First-principles data

Compound  System  Functional  Remark  Alloy formation energy referenced to the corresponding PdTa$_2$S$_3$Se$_3$ and PdTa$_2$Te$_3$Se$_3$ sheets [meV/atom]
PdTa2TeS2Se3  sheet  PBEsol  doubtful: it includes the strain energy of another functional's geometry  -3.463